Computed values

Q: What does r2SCAN+rVV10//rev-vdW-DF2 give for the reaction Ru(Cp)* + O* → Ru(cyclo[CCHCHCHCH])* + OH* on Ru(0001) (remark: this method puts whole depositions too far uphill)?
A: The reaction energy (each species adsorbed separately) is 0.54 eV.

Q: What does RPBE//rev-vdW-DF2 give for the elementary step MoBr2* + * → MoBr* + Br* on Mo(111) (remark: this method puts whole depositions too far uphill)?
A: The reaction energy (each species adsorbed separately) is -0.09 eV.